[DFT-r2SCAN] Ca2La3Sn4 in P21/c: N_3d(EF) of Ca in states/(eV·Ca atom) = 0.25, N_5d(EF) of La in states/(eV·La atom) = 0.85, N_4f(EF) of La in states/(eV·La atom) = 0.065, N_5s(EF) of Sn in states/(eV·Sn atom) = 0.020, N_5p(EF) of Sn in states/(eV·Sn atom) = 0.26